Ni(CO)3 adsorbed on the (010) surface of NiSi with mixed Ni/Si termination (lattice parameters b < a < c); optB88-vdW//rev-vdW-DF2 (remark: the same calculation in rev-vdW-DF2 missed its lab check); formation energy (against Ni(s), CH4(g), H2O(g) and H2(g)): 4.04 eV
interstitial Cl in amorphous InGaZnO4, at a site where it rests at charge -1 as a chloride ion, with Cl bonded to Zn at 2.35 Å, In at 2.49 Å, Fermi level at the conduction band minimum, against ½Cl2; HSE06 hybrid DFT (remark: a learned potential made the glass; not checked against measurements; one site in one model); formation energy (charge -1): -1.02 eV